Relaxed structures from a DFT study of the reaction Al(CH3CH(CH2)CH3)3* → Al(CH3CH(CH2)CH3)2* + CH3CH(CH2)CH3* on Al/Sc-terminated Al3Sc(111) precovered with 6.9 Cl per nm²

They can include metastable forms and reference structures, such as a clean host or a free molecule. Learned potentials proposed many of the starting structures, and made any amorphous part.

A slab (Al84Cl14Sc28), relaxed in rev-vdW-DF2 with the first 56 atoms held:
126
Lattice="15.3199 0 0 -7.66 13.2674 0 0 0 30" pbc="T T F"
Sc 0 0 6
Al 7.66 0 6
Al 2.736 0.948 6
Al 10.396 0.948 6
Sc 5.471 1.895 6
Al 13.131 1.895 6
Al 0.547 2.843 6
Al 8.207 2.843 6
Al 3.283 3.791 6
Sc 10.943 3.791 6
Al -1.641 4.738 6
Al 6.019 4.738 6
Sc 1.094 5.686 6
Al 8.754 5.686 6
Al -3.83 6.634 6
Al 3.83 6.634 6
Al -1.094 7.581 6
Sc 6.566 7.581 6
Al 1.641 8.529 6
Al 9.301 8.529 6
Sc -3.283 9.477 6
Al 4.377 9.477 6
Al -0.547 10.424 6
Al 7.113 10.424 6
Al -5.471 11.372 6
Sc 2.189 11.372 6
Al -2.736 12.32 6
Al 4.924 12.32 6
Al 6.019 0.316 8.364
Al 13.678 0.316 8.364
Al 1.094 1.264 8.364
Sc 8.754 1.264 8.364
Al 3.83 2.211 8.364
Al 11.49 2.211 8.364
Sc -1.094 3.159 8.364
Al 6.566 3.159 8.364
Al 1.641 4.107 8.364
Al 9.301 4.107 8.364
Sc 4.377 5.054 8.364
Al 12.037 5.054 8.364
Al -0.547 6.002 8.364
Al 7.113 6.002 8.364
Al 2.189 6.95 8.364
Sc 9.848 6.95 8.364
Al -2.736 7.897 8.364
Al 4.924 7.897 8.364
Sc 0 8.845 8.364
Al 7.66 8.845 8.364
Al -4.924 9.793 8.364
Al 2.736 9.793 8.364
Al -2.189 10.74 8.364
Sc 5.471 10.74 8.364
Al 0.547 11.688 8.364
Al 8.207 11.688 8.364
Sc -4.377 12.636 8.364
Al 3.283 12.636 8.364
Sc 12.055 0.649 10.7
Al -0.557 1.556 10.672
Al 7.074 1.583 10.69
Sc 2.14 2.52 10.74
Al 9.866 2.543 10.745
Sc -2.186 6.311 10.727
Al 5.49 6.343 10.7
Al 8.203 7.254 10.691
Al 6.046 9.178 10.715
Al 1.139 10.153 10.683
Al -3.82 11.026 10.691
Al 6.573 11.977 10.725
Al -5.999 12.951 10.737
Al 4.382 0.639 10.774
Al 4.918 3.465 10.771
Al 12.586 3.473 10.76
Al 0.029 4.445 10.752
Sc 7.647 4.421 10.821
Al 2.717 5.384 10.8
Al 10.394 5.369 10.793
Al 0.545 7.247 10.783
Al -4.367 8.2 10.752
Sc 3.308 8.223 10.811
Al -1.636 9.178 10.778
Sc 8.772 10.081 10.793
Al 3.888 11.064 10.804
Al 1.648 12.934 10.763
Sc -1.099 12.012 10.876
Al 1.529 8.626 12.943
Al 10.41 0.919 12.994
Al 8.239 2.71 13.043
Al 3.327 3.788 12.977
Al -1.643 4.662 12.986
Al -5.415 11.411 13.019
Al 5.034 12.335 13.042
Sc 0.038 0.002 13.069
Al 2.742 0.995 13.076
Al 13.232 1.857 13.109
Al 0.4 2.87 13.105
Al 8.784 5.762 13.125
Al 3.913 6.577 13.135
Al -3.849 6.672 13.058
Al -1.135 7.589 13.078
Al -0.517 10.348 13.14
Al 7.078 10.474 13.142
Al -2.884 12.378 13.141
Al 7.749 0.066 13.181
Sc 5.485 1.922 13.234
Sc 10.941 3.746 13.168
Al 5.951 4.787 13.174
Sc 6.599 7.594 13.168
Al 9.321 8.423 13.183
Sc -3.301 9.486 13.187
Al 4.482 9.509 13.172
Sc 2.235 11.37 13.233
Sc 1.091 5.74 13.319
Cl 12.229 5.146 14.927
Cl 11.542 1.893 14.974
Cl 1.285 3.793 15.049
Cl 9.076 4.202 14.956
Cl 1.54 0.427 15.073
Cl 2.829 6.721 15.109
Cl -0.405 6.894 15.133
Cl -5.108 9.461 15.098
Cl -1.733 10.143 15.12
Cl 5.225 0.229 15.152
Cl 5.795 3.6 15.177
Cl 3.482 10.187 15.153
Cl 0.939 12.475 15.18
Cl 6.576 7.458 15.501
